Calculated properties

* monoclinic HfO$_{2}$ [P2$_{1}$/c], fluorine–indium complex (FO–InHf), charge +1, spin 1/2, on the O site with 3 Hf at a mean 2.08 Å, about C1 symmetry, nucleus: F with 2 Hf at 2.13 to 2.15 Å and 1 In at 2.38 Å, part of the defect, 2.8 Å from the atom with the most spin: HSE06 hybrid DFT (remark: in a test radical the isotropic part was over 25% off the all-electron value) principal value of A(¹⁹F) with the smallest magnitude 5.79 MHz, principal value of A(¹⁹F) with the second-largest magnitude -6.14 MHz, principal value of A(¹⁹F) with the largest magnitude -6.73 MHz, core-electron contribution A$_{1c}$ to the ¹⁹F Fermi contact term -0.77 MHz
* Ga1 N1, zinc–fluorine complex ($\mathrm{Zn_{Ga}}$–$\mathrm{F_{i}}$), charge -1, spin 1/2, about Cs symmetry, nucleus: F with 1 Zn at 1.96 Å, 1 N at 2.19 Å and 2 Ga at 2.20 Å, part of the defect, 2.19 Å from the atom with the most spin: HSE06 hybrid DFT (remark: in a test radical the isotropic part was over 25% off the all-electron value) principal value of A(¹⁹F) with the smallest magnitude 121 MHz, principal value of A(¹⁹F) with the second-largest magnitude 123 MHz, principal value of A(¹⁹F) with the largest magnitude 540 MHz, core-electron contribution A$_{1c}$ to the ¹⁹F Fermi contact term -93.1 MHz
* monoclinic ZrO$_{2}$ [P2$_{1}$/c], chlorine–fluorine complex ($\mathrm{Cl_{O}}$–$\mathrm{F_{i}}$), charge +1, spin 1/2, on the O site with 3 Zr at a mean 2.09 Å, about C1 symmetry, nucleus: F with 3 Zr at 2.19 to 2.50 Å, 1 O at 2.40 Å and 1 Cl at 2.49 Å, part of the defect, 3.96 Å from the atom with the most spin: HSE06 hybrid DFT (remark: this charge is never the stable one; in a test radical the isotropic part was over 25% off the all-electron value) principal value of A(¹⁹F) with the smallest magnitude -4.32 MHz, principal value of A(¹⁹F) with the second-largest magnitude -4.90 MHz, principal value of A(¹⁹F) with the largest magnitude 29.9 MHz, core-electron contribution A$_{1c}$ to the ¹⁹F Fermi contact term -6.86 MHz
* bixbyite Y$_{2}$O$_{3}$, fluorine–hafnium complex (FO–HfY), charge -1, spin 1/2, on the Y site with 6 O at a mean 2.28 Å, about C1 symmetry, nucleus: F with 3 Y at 2.26 to 2.38 Å, part of the defect, 2.32 Å from the atom with the most spin: HSE06 hybrid DFT (remark: in a test radical the isotropic part was over 25% off the all-electron value) principal value of A(¹⁹F) with the smallest magnitude 6.59 MHz, principal value of A(¹⁹F) with the second-largest magnitude 9.02 MHz, principal value of A(¹⁹F) with the largest magnitude 13.9 MHz, core-electron contribution A$_{1c}$ to the ¹⁹F Fermi contact term -1.13 MHz